Formula; Space group; Case; Functional; Result
Hf2Sn; I4/mcm, no. 140; -; DFT-PBEsol; calculated energy gap 0.00 eV
RuC2; Pmmn, no. 59; -; DFT (r2SCAN); "ρ 7.295 g/cm^3; mean nearest-neighbour distance 1.691 angstrom; length of lattice vector a 2.547 angstrom; unit-cell parameter b 4.303 angstrom; c lattice constant 5.196 angstrom; average bond length from C to its 3 closest atoms 1.473 angstrom"
Nb2B3; Cmcm; -; DFT-PBEsol; E_f -0.84 eV/atom
OsRuN4; P2/m; 1 + 1 superlattice; DFT (r2SCAN); "average bond length from Ru to its 6 closest atoms 2.088 angstrom; average bond length from Os to its 6 closest atoms 2.076 angstrom"